DFT results

Within r2SCAN+U, the manganese gallium oxide MnGa$_{4}$O$_{8}$ (C2/m) (T = 600 K) is found to have a median heat-carrier speed in the most thermally conductive direction of 2.8 km s⁻¹ and a τ$_{median}$ of heat carriers along the axis of largest κ of 3.8 ps.

Within r2SCAN + spin-orbit coupling, electrons in rock-salt ErAs (remark: The undoped crystal's own electrons and holes change the coefficient by 10 μV/K or more up to 10²⁰ per cm³ at 300 K, up to 10²¹ at 600 K and up to 10²¹ at 900 K, and the second set's often at heavier doping and lower temperature too. Those values hang on the overlap, and on giving electrons and holes the same relaxation time. r2SCAN can close a real gap. In the DFT code and without spin-orbit coupling, HSE06 gives these bands no gap) is found to have a S (900 K, doping 1e+18 cm⁻³) of -19 uV/K, a S (900 K, doping 1e+19 cm⁻³) of -19 uV/K, a S (900 K, doping 1e+20 cm⁻³) of -22 uV/K and a S (900 K, doping 1e+21 cm⁻³) of -35 uV/K.

Within r2SCAN + spin-orbit coupling, holes in InGeO$_{3}$ (C2/c) is found to have a S (600 K, doping 1e+18 cm⁻³) of 741 uV/K, a S (600 K, doping 1e+19 cm⁻³) of 542 uV/K, a S (600 K, doping 1e+20 cm⁻³) of 346 uV/K and a S (600 K, doping 1e+21 cm⁻³) of 159 uV/K.

ScAg2Al (Fm-3m) was studied in DFT-r2SCAN, where its λ equals 0.32, its partial λ of the lowest three phonon branches relative to λ$_{tot}$ equals 53 %, its superconducting transition temperature equals 0.00 K, its T$_{c}$^aniso equals 0.00 K, its Sommerfeld constant γ including the electron-phonon factor (1 + λ) equals 4.8 mJ/(K² mol of formula units) and its total DOS at the Fermi level (both spins) equals 0.39 per eV per atom.